{"formula": "C35Lu6V36", "sg": "C2/m, no. 12", "xc": "r2SCAN meta-GGA", "calculated band gap [eV]": 0.00}